Q: What does transition-state theory on rev-vdW-DF2//r²SCAN+rVV10 give for the reaction [C4H10N]* + HfCl4 → Cl* + [C4H10N]HfCl3 at a full inhibitor layer of butylamine (bound by BuNH2 → C4H10N* + ½ H2; 6.1 per nm²), less one molecule per cell, on bare Cu(111) (1.48 nm² cell, gas at 10 Pa) (remark: not checked against measurements; from a constrained structure, not a true saddle; the top may be a constrained point on the way into the layer; with estimated vibrations)?
A: The lg(r_net / s⁻¹) per site, competing pathways excluded, T = 150 °C is -7.7, the lg(r_net / s⁻¹) per site, competing pathways excluded, T = 250 °C is -6.3 and the lg(r_net / s⁻¹) per site, competing pathways excluded, T = 350 °C is -5.2.

Q: What does r²SCAN+rVV10 give for the reaction NH2(surface) + HBr(g) → Br(surface) + NH3(g) on β-Si3N4(0001) with surface densities of 6.0 nm⁻² NH2 and 6.0 nm⁻² NH, following replacement of 0.7 nm⁻² NH2 with Br (1.50 nm² cell) (remark: not checked against measurements)?
A: The coverage-averaged reaction energy, 0 → this coverage is -0.42 eV.

Q: What does RPBE//r²SCAN+rVV10 give for the reaction SiMe3(OMe) → C4H11OSi* + H* (by C-H scission; SiMe3(OMe) = methoxytrimethylsilane) on clean ruthenium (0001) surface (1.01 nm² cell) (remark: not checked against measurements)?
A: The annealed-surface reaction energy, separated reactants to adsorbed products is 0.26 eV.

Task: estimate the scalar-relativistic PBE0 result for a single gas-phase pair of neutral Pd and Tl atoms (lowest electronic state found, relative to the separate atoms) (remark: not checked against measurements; lacks spin-orbit coupling, which matters here).
Answer: energy relative to the separated atoms at R = 1.1 Å 199.2 eV, energy relative to the separated atoms at R = 1.2 Å 130.0 eV, energy relative to the separated atoms at R = 1.3 Å 85.57 eV, energy relative to the separated atoms at R = 1.4 Å 55.66 eV, energy relative to the separated atoms at R = 1.5 Å 35.48 eV and energy relative to the separated atoms at R = 1.6 Å 22.08 eV

Q: What does optB88-vdW//r²SCAN+rVV10 give for the reaction O-H* + MoO2Cl2 → O-MoO2Cl* + HCl at a full inhibitor layer of butylphosphonic acid (bound by BuPO3H2 + OH* → PC4H10O3* + H2O; 3.4 per nm²), less one molecule per cell, on a-SiO2 with an OH site density of 4.1 sites/nm² (1.45 nm² cell) (remark: not checked against measurements; one patch of a glass that a learned potential made; the separated products may be too high; the slab has a lower form)?
A: The energy of the separated products relative to the separated reactants is -0.27 eV.

Q: What does binary-encounter-Bethe (BEB) theory on Hartree-Fock orbitals with an ωB97M-V threshold give for gaseous InH3(PH3) (name: trihydrido(phosphine)indium) (remark: not checked against measurements)?
A: The electron collisional ionisation rate coefficient in a Maxwellian plasma with kT_e = 2 eV is 4.1e-16 m³/s, the electron collisional ionisation rate coefficient in a Maxwellian plasma with kT_e = 3 eV is 3e-15 m³/s, the electron collisional ionisation rate coefficient in a Maxwellian plasma with kT_e = 5 eV is 1.8e-14 m³/s and the electron collisional ionisation rate coefficient in a Maxwellian plasma with kT_e = 10 eV is 8.1e-14 m³/s.

Q: What does HSE06 on r²SCAN geometries give for an O atom (bonded to 2 In and 1 Ga at 1.85 to 2.17 Å) in reduced-density amorphous InGaZnO4 (ρ = 4.75 g cm⁻³) (defect-free, quenched sample 5) (remark: such values missed their lab check; a learned potential made the glass)?
A: The ¹⁷O quadrupolar coupling constant C_Q is -4.00 MHz.

Q: What does PBEsol give for randomly placed Cl atoms on C sites in TaC (Fm-3m) (12.0 per 100 lattice sites, or 24% of the C sites) (remark: the lattice partly rebuilt itself on relaxing; a cell changed shape, which a film might not allow; not fully relaxed)?
A: The minimum Cl–Cl nearest-neighbor distance is 2.67 Å, the shortest Cl–C distance is 2.75 Å, the shortest Cl–Ta distance is 2.31 Å, the minimum C–C nearest-neighbor distance is 2.93 Å, the shortest C–Ta distance is 1.95 Å and the minimum Ta–Ta nearest-neighbor distance is 2.60 Å.

Task: estimate the HSE06 result for the V_C-V_Si associate in 4H-silicon carbide (4H polytype, charge 0, spin 1, on the hexagonal site of Si and the quasi-cubic site of C, about Cs symmetry, nucleus: C with 4 Si at 1.88 to 1.91 Å, 2.97 Å from the atom with the most spin, mean of 2 alike) (remark: the ground state is unsure).
Answer: ¹³C Fermi contact term a 6.46 MHz, dipolar part of the ¹³C hyperfine interaction, (A∥ − A_iso)/2 1.55 MHz, local spin population from Voronoi analysis 0.027 electrons, N_s↑ − N_s↓ in the atom's PAW sphere 0.002 electrons and local p-channel spin population (PAW-sphere projection) 0.015 electrons

Task: estimate the HSE06 (partly with r²SCAN force constants) + T-matrix and Boltzmann transport result for O_i in c-boron nitride (neutral, 1e20 defects/cm³) (remark: the same calculation in r2SCAN missed its lab check; from a small supercell, whose images affect the defect strongly).
Answer: avg. phonon-defect scattering rate (ΔIFC only, f = 3 THz) 0.15 ns⁻¹, avg. phonon-defect scattering rate (ΔIFC only, f = 4 THz) 0.58 ns⁻¹, avg. phonon-defect scattering rate (ΔIFC only, f = 6 THz) 5.8 ns⁻¹, avg. phonon-defect scattering rate (ΔIFC only, f = 8 THz) 110 ns⁻¹, avg. phonon-defect scattering rate (ΔIFC only, f = 12 THz) 39 ns⁻¹ and avg. phonon-defect scattering rate (ΔIFC only, f = 16 THz) 66 ns⁻¹

Q: What does PBEsol give for As in place of Si at the Σ3 (112)[1-10] symmetric tilt boundary of CaF2-structure CoSi2 (one solute atom per 1.04 nm²) (remark: not checked against measurements)?
A: The E_seg,min (from a substitutional site in bulk CoSi2, negative if bound) is -0.21 eV.

Q: What does scalar-relativistic r²SCAN give for a single gas-phase pair of neutral Hf and Pt atoms (lowest electronic state found, classical scattering by the repulsive part of the potential, by centre-of-mass energy) (remark: not checked against measurements)?
A: The MTCS at 100 eV is 5.15 Å², the MTCS at 300 eV is 3.53 Å², the MTCS at 1000 eV is 2.15 Å² and the MTCS at 3000 eV is 1.28 Å².

Task: estimate the r²SCAN+rVV10 result for monoclinic (P21/c) ZrO2 with Sc on 6.25% of the cation sites and compensating vacancies on 1.56% of the O sites (clamped to the polar phase's (001) plane at 0% biaxial strain, in its own lowest orientation, one quasi-random Zr30Sc2O63 cell) (remark: not checked against measurements).
Answer: minimum pseudocubic lattice parameter 5.060 Å, second-longest pseudocubic lattice parameter 5.260 Å and longest edge of the pseudocubic cell 5.286 Å

Q: What does HSE06 give for Zn_W in tungstenite (tungsten disulphide) (P63/mmc, hexagonal) (remark: a lower state may be missing)?
A: The zero-phonon line for hole capture in charge state -2 is 1.09 eV, the reorganisation energy λ for hole capture by a centre of charge -2 is 0.06 eV, the PL peak position for radiative hole capture by the -2 charge state is 1.03 eV and the PL FWHM (300 K, hole capture, initial charge -2) is 0.13 eV.

Q: What does rev-vdW-DF2 give for the reaction Ti(N(CH3)2)Cl* → Ti(N(CH3)2)* + Cl* on Si-terminated C54-TiSi2(111)?
A: The d(Ti–Cl) at the transition state for the bond being cleaved is 3.00 Å, the absolute value of the transition-state imaginary frequency, frozen slab is 64 1/cm, the net QTAIM charge on the adsorbate in the transition state is 0.28 e and the zero-point vibrational energy correction to the forward reaction barrier is -0.05 eV.

Task: estimate the BEEF-vdW on rescaled rev-vdW-DF2 geometries result for Mo substituting for one Si atom in the top layer of the Co/Si-terminated CoSi(100) surface (remark: the same calculation in rev-vdW-DF2 missed its lab check on pure metals).
Answer: segregation energy ΔE_seg referenced to a like site 4.4 Å beneath the surface (negative values favour this site) -0.14 eV

Q: What does LAK ΔSCF on r²SCAN geometries give for the O atom (of those within 4 Å) whose 1s level changes most at interstitial H (charge -1) in In-Ga-Zn oxide (amorphous, 2:1:2 metal atomic ratio) (remark: not checked against measurements; a learned potential made the glass; without the cell's charged background, about 0.2 eV higher per unit of positive charge; some sites aren't minima in HSE06; some sites include a lasting rearrangement of the glass; most sites probably have a lower form)?
A: The site-averaged O 1s CLS (16 sites, site BE minus mean O BE in the defect-free film) is -0.47 eV, the shift in O 1s core-electron binding energy (ΔCEBE) from the O average of the film without defects, minimum of 16 sites is -0.86 eV, the XPS binding-energy shift of O 1s from the oxygen average in the defect-free film (highest value among 16 sites) is 0.11 eV, the avg. ΔBE(O 1s) (3 sites bonded to 3 In, vs. mean O BE of the defect-free film) is -0.66 eV, the ΔE_B(O 1s) relative to the O average in the defect-free film (mean of the 3 sites coordinated to 1 In, 1 Ga and 1 Zn) is -0.81 eV and the O 1s core-level binding energy shift relative to the O average in the defect-free film, averaged over the 3 sites bonded to 1 In and 3 Zn is -0.47 eV.

Task: estimate the RPBE on rescaled r²SCAN geometries result for a free-standing [111] nanowire (d = 1.24 nm) of niobium metal (Im-3m, cubic) (19 atoms per repeat) (remark: functionals differ widely on its moments).
Answer: largest local magnetic moment on any atom 0.00 Bohr magnetons

Task: estimate the HSE06 result for the V_Ga-H_i associate in monoclinic gallia (in its lowest form at each charge) (remark: not checked against measurements).
Answer: hydrostatic strain-induced shift in formation energy for charge state q = -2 at ΔV/V = -1.5%, with E_F at the valence band maximum -9 meV, hydrostatic strain-induced shift in formation energy for charge state q = -2 at ΔV/V = +1.5%, with E_F at the valence band maximum -11 meV, strain-induced shift in formation energy under -2% in-plane biaxial strain on (001), q = -2, E_F = E_VBM -364 meV, strain-induced shift in formation energy under +2% in-plane biaxial strain on (001), q = -2, E_F = E_VBM 56 meV, strain-induced shift in formation energy for charge state q = -2 with E_F at the valence band maximum, uniaxial stress along [100], ε = -1% 53 meV and strain-induced shift in formation energy for charge state q = -2 with E_F at the valence band maximum, uniaxial stress along [100], ε = +1% -61 meV

Task: estimate the r²SCAN+rVV10 result for Ba-doped polar orthorhombic Hf0.5Zr0.5O2 (Pca2₁) with Ba on 6.25% of cation sites and charge-compensating vacancies on 3.12% of O sites ((001) film at +2% biaxial strain, one quasi-random Hf15Zr15Ba2O62 cell).
Answer: effective CN of O 3.2 and d_mean(O), bond length 2.141 Å

Task: estimate the r2SCAN result for P_O in periclase (magnesia) (net spin 0 μB at charge +3 and 1 μB at charge +2) (remark: it has rearranged away from the named sites; a lower electronic state was found; one charge is never the lowest (negative U); the carrier changes its orbital on the way; one vibration describes it poorly; from an extrapolated curve; such barriers missed their lab check, and real ones can be far lower).
Answer: classical electron capture barrier at charge +3 from the configuration coordinate diagram 0.29 eV

Task: estimate the r²SCAN+rVV10 result for the reaction O-H* + AlMe2(OiPr) → O-AlMe(OiPr)* + CH4 (AlMe2(OiPr) = isopropoxodimethylaluminium) at a full inhibitor layer of aniline (bound by aniline + OH* → C6H6N* + H2O; 4.5 per nm²), less one molecule per cell, on a-Al2O3 with an OH site density of 7.2 sites/nm² (1.11 nm² cell) (remark: not checked against measurements; one patch of a glass that a learned potential made; other bonds change too; the slab has a lower form).
Answer: ΔE_r for forming the adsorbed products from the non-interacting reactants -1.36 eV and energy of the separated products relative to the separated reactants -2.52 eV

Task: estimate the ωB97M-V/SMD//B3LYP-D4 with no outer waters result for the aqueous [CeF4(H2O)4] complex (dodecahedral, singlet).
Answer: smallest WBI between Ce and a bonded F atom 0.85, greatest Wiberg index W(Ce–F) 0.86, lowest Ce–O(H2O) WBI 0.27 and largest Ce–water Wiberg bond order 0.28

Q: What does HSE06-D3(BJ)//r²SCAN+rVV10 with a ωB97M-V cluster correction give for the etch step (*Si)2(*SiCl)CCl + HCl(g) → (*Si)(*SiCl)CHCl + *SiCl (HCl breaking the C-Si back bond; C in place of the reacting Si atom) on Cl-Si(100) surface (2×1, 1 Cl on each dimer atom) (1.18 nm² cell) (remark: not checked against measurements)?
A: The reactant adsorption energy (negative if bound) is -0.16 eV and the energy of the product state with respect to the non-interacting reactants is -0.28 eV.